Task: estimate the r2SCAN meta-GGA result for Ba2SH2 [I4/mmm, tetragonal].
Answer: theoretical bandgap energy 2.76 eV